According to DFT-r2SCAN, MoCrB2 (Amm2) has a V/N of 9 Å3/atom.